Formula, Theory, Remark, κ_AF at 100 K [W m⁻¹ K⁻¹], κ_AF at 150 K [W m⁻¹ K⁻¹], κ_AF at 200 K [W m⁻¹ K⁻¹], κ_AF at 250 K [W m⁻¹ K⁻¹], κ_AF at 400 K [W m⁻¹ K⁻¹], κ_AF at 500 K [W m⁻¹ K⁻¹]
amorphous Sb37Ge14S49, r²SCAN+rVV10, a learned potential made the glass; this method failed its lab check; its conductivities tend to be low, 0.147, 0.160, 0.167, 0.170, 0.175, 0.176